First-principles data

| Crystal | Symmetry | System | Theory | Result |
|---|---|---|---|---|
| NbI5 | #14 | Zr_{Nb}, 12.5% Zr-doped | r²SCAN+D3(BJ) | lattice constant a 10.73 Å; lattice constant b 6.412 Å; cell length c 14.16 Å; mean dopant-site bond length (CN = 6) 2.865 Å; per-atom volume change ΔV/V0 -0.874 % |
| MnFe9Co2 | #123 | Cu_{Fe} (site 4 of 4), site fraction 1/18 | PBEsol | lattice constant a 3.953 Å; cell length c 8.391 Å; mean dopant-site bond length (CN = 8) 2.439 Å; per-atom volume change ΔV/V0 0.596 % |
| Hf2TiSSe5 | #1 | - | HSE06+D3 | lattice constant a 3.654 Å; lattice constant b 7.221 Å; cell length c 8.893 Å; density 6.390 g/cm^3; mean NN distance 2.559 Å; average distance from Ti to its 6 nearest neighbors 2.565 Å |
| W2Ir3Zn | #123 | Li_{Zn}, site fraction 1/4 | r2SCAN | lattice constant a 2.803 Å; cell length c 10.99 Å; mean dopant-site bond length (CN = 12) 2.695 Å; per-atom volume change ΔV/V0 -0.614 % |
| SrGaSi | P-6m2 | - | r2SCAN | lattice constant a 4.176 Å; cell length c 4.745 Å; density 4.297 g/cm^3; mean NN distance 2.735 Å; minimum distance between any two atoms 2.411 Å |
| GeSi4 | #119 | - | r2SCAN | lattice constant a 3.881 Å; cell length c 27.37 Å |
| InGaAs2 | - | (110)-oriented film, thickness t ≈ 8 Å | PBEsol | lattice constant a 7.170 Å; lattice constant b 7.170 Å; mean NN distance 2.485 Å; thickness excluding van der Waals radii 6.942 Å |
| Y2NiSi2 | - | (001)-oriented film, thickness ≈ 9 Å, indices referred to the ordered cell | PBEsol | lattice constant a 4.137 Å; lattice constant b 10.15 Å; mean NN distance 2.560 Å; thickness excluding van der Waals radii 6.932 Å |
| RuPtNiAl3 | #99 | - | r2SCAN | lattice constant a 3.031 Å; cell length c 8.575 Å; density 9.187 g/cm^3; mean NN distance 2.544 Å; minimum distance between any two atoms 2.503 Å |
| RuNbO4 | #113 | Se_{O} (next to 1 Nb and 2 Ru), site fraction 1/16 | r2SCAN | lattice constant a 4.839 Å; cell length c 5.996 Å; mean dopant-site bond length (CN = 3) 2.332 Å; per-atom volume change ΔV/V0 5.586 % |
| WCr4Ga | #216 | Cu_{Cr}, site fraction 1/16 | r2SCAN | lattice constant a 6.719 Å; mean dopant-site bond length (CN = 6) 2.415 Å; per-atom volume change ΔV/V0 0.145 % |
| Co2AgCu4 | #160 | Au_{Co} (site 1 of 2), 12.5% Au-doped | PBEsol | lattice constant a 2.584 Å; cell length c 44.24 Å; mean dopant-site bond length (CN = 12) 2.586 Å; per-atom volume change ΔV/V0 1.999 % |
| HfZr3Sb2As2 | #156 | - | r2SCAN | lattice constant a 3.928 Å; cell length c 13.30 Å |
| chalcopyrite ZnSnAs2 | - | Ti_{Sn}, 25% Ti-doped | HSE06 | lattice constant a 5.858 Å; cell length c 11.65 Å; mean dopant-site bond length (CN = 4) 2.483 Å; per-atom volume change ΔV/V0 -2.018 % |
| LiGaPb2O6 | #162 | vanadium substitutional on Pb, site fraction 1/6 | PBEsol | lattice constant a 5.345 Å; cell length c 4.764 Å; mean dopant-site bond length (CN = 6) 1.986 Å; per-atom volume change ΔV/V0 -0.539 % |
| FeNiZn2 | #123 | Au_{Ni}, site fraction 1/8 | r2SCAN | lattice constant a 2.623 Å; cell length c 7.201 Å; mean dopant-site bond length (CN = 12) 2.622 Å; per-atom volume change ΔV/V0 2.209 % |
| HfTi3N4 | #139 | - | r2SCAN | lattice constant a 4.325 Å; cell length c 8.647 Å |
| Mg3MoN3 | Cmcm | - | r2SCAN | lattice constant a 8.386 Å; lattice constant b 8.705 Å; cell length c 4.434 Å |
| Cd3ZnTe4 | #6 | In_{Cd} (site 1 of 3), site fraction 1/12 | r2SCAN | lattice constant a 7.504 Å; lattice constant b 4.551 Å; cell length c 7.938 Å; mean dopant-site bond length (CN = 4) 2.920 Å; per-atom volume change ΔV/V0 1.167 % |
| ThNiPb | #216 | - | r2SCAN | lattice constant a 6.626 Å; density 11.37 g/cm^3; mean NN distance 2.869 Å; minimum distance between any two atoms 2.869 Å |
| Al6Ge5 | R-3c | Pd substituting for Ge (4-fold site), 1 in 20 | r2SCAN | lattice constant a 11.50 Å; cell length c 11.49 Å; mean dopant-site bond length (CN = 4) 2.491 Å; per-atom volume change ΔV/V0 -0.747 % |
| MgZnSe2 | #8 | - | r2SCAN | lattice constant a 27.79 Å; lattice constant b 4.100 Å; cell length c 7.119 Å |
| CuGa3Al2O8 | #44 | S_{O} (next to 2 Al and 2 Ga), site fraction 1/16 | r2SCAN | lattice constant a 5.898 Å; lattice constant b 5.877 Å; cell length c 8.319 Å; mean dopant-site bond length (CN = 4) 2.294 Å; per-atom volume change ΔV/V0 4.845 % |
| LaGe2TaO8 | I-4 | Y substituting for La, 1 in 4 | r2SCAN | lattice constant a 4.913 Å; cell length c 11.06 Å; mean dopant-site bond length (CN = 8) 2.332 Å; per-atom volume change ΔV/V0 -1.611 % |
| Mg4AuZn3 | R-3m | - | r2SCAN | lattice constant a 4.615 Å; cell length c 22.56 Å; density 5.870 g/cm^3; mean NN distance 2.801 Å; minimum distance between any two atoms 2.788 Å |
| Ti4CuNi | #123 | - | r2SCAN | lattice constant a 2.960 Å; cell length c 10.17 Å; density 5.849 g/cm^3; mean NN distance 2.644 Å; average distance from Cu to its 8 nearest neighbors 2.690 Å |
| Ta4MoSi3C8 | #156 | B_{C} (site 4 of 8), site fraction 1/24 | r2SCAN | lattice constant a 3.227 Å; cell length c 22.38 Å; mean dopant-site bond length (CN = 4) 2.084 Å; per-atom volume change ΔV/V0 0.421 % |
| SrTaNO2 | I4cm | Ba substituting for Sr, 1 in 8 | r2SCAN | lattice constant a 5.606 Å; cell length c 8.495 Å; mean dopant-site bond length (CN = 8) 2.803 Å; per-atom volume change ΔV/V0 1.339 % |
| alpha-Zn3V2O8 | - | Pb_{V}, site fraction 1/4 | r2SCAN | lattice constant a 6.094 Å; lattice constant b 11.75 Å; cell length c 8.373 Å; mean dopant-site bond length (CN = 4) 2.072 Å; per-atom volume change ΔV/V0 4.147 % |
| Ru3PtGa4 | #166 | Cd_{Ga} (14-fold site), site fraction 1/16 | r2SCAN | lattice constant a 4.276 Å; cell length c 21.00 Å; mean dopant-site bond length (CN = 14) 2.827 Å; per-atom volume change ΔV/V0 1.351 % |
| Y2Pd5Si2 | #123 | - | r2SCAN | lattice constant a 4.135 Å; cell length c 8.975 Å; density 8.289 g/cm^3; mean NN distance 2.591 Å; average distance from Si to its 5 nearest neighbors 2.398 Å |
| Sr3InO | #221 | Cd_{In}, site fraction 1/8 | r2SCAN | lattice constant a 5.204 Å; mean dopant-site bond length (CN = 12) 3.713 Å; per-atom volume change ΔV/V0 0.043 % |